{"formula": "amorphous Ga-Zn-O with Ga:Zn = 5:1", "case": "Ga atom (bonded to 5 O; 3.93 Å from the defect) at interstitial H (charge -1; as a hydroxyl; nearest metals Ga at 2.4 Å, Ga at 2.6 Å, Zn at 2.6 Å, Ga at 2.7 Å and Zn at 2.9 Å)", "xc": "LAK on r2SCAN geometries", "remark": "such values missed their lab check; a learned potential made the glass; metals trap two of the electrons; includes a lasting rearrangement of the glass", "⁷¹Ga NMR quadrupolar coupling parameter C_Q [MHz]": -4.4}
{"formula": "amorphous In-Ga-O with In:Ga = 1:5", "case": "Ga atom (bonded to 6 O; 3.95 Å from the defect) at interstitial H (charge -1; as H on metal; nearest metals Ga at 1.5 Å, In at 2.3 Å, Ga at 2.3 Å, Ga at 3.5 Å and Ga at 3.5 Å)", "xc": "r²SCAN", "remark": "such values missed their lab check; a learned potential made the glass; usually not the lowest form at this charge; includes a lasting rearrangement of the glass", "⁷¹Ga NMR quadrupolar coupling parameter C_Q [MHz]": 8.1, "ηQ": 0.43}
{"formula": "a-InGaZnO (In:Ga:Zn = 1:4:1)", "case": "Ga atom (neighbours O at 1.89, 1.93, 2.02 and 2.06 Å; H at 1.60 Å; nearest metal In at 3.05 Å; 1.6 Å from the defect) at an O vacancy holding one H (charge +1; as H on metal; the missing O was bonded to 2 Ga; nearest metals Ga at 1.8 Å, Ga at 2.4 Å, Zn at 2.7 Å, Ga at 2.9 Å and Zn at 3.0 Å)", "xc": "r²SCAN", "remark": "such values missed their lab check; a learned potential made the glass", "⁷¹Ga NMR quadrupolar coupling parameter C_Q [MHz]": -19.2, "ηQ": 0.36}